We ran HSE06 on r2SCAN+rVV10 geometries on a 5-layer stack of WS2 in AbA BaB CbC BaB AbA stacking (stacking notation starts at the bottom, capitals mark anions) (remark: not checked against measurements) and found that its valence band maximum relative to the vacuum above (at Γ) is -5.543 eV, its share of the valence band maximum on layer 1 from the bottom is 6 %, its share of the valence band maximum on layer 2 from the bottom is 26 %, its share of the valence band maximum on layer 3 from the bottom is 35 %, its share of the valence band maximum on layer 4 from the bottom is 26 % and its share of the valence band maximum on layer 5 from the bottom is 6 %.
When the dipolar dissociation (DD) channel e⁻ + WClBr₃ → Br⁻ + [WClBr₂]⁺ + e⁻ (gas phase) is calculated with CCSD(T)//ωB97X-D3(BJ) (remark: not checked against measurements; a ground state's spin is unsure), the thermochemical threshold energy at 0 K is 7.97 eV.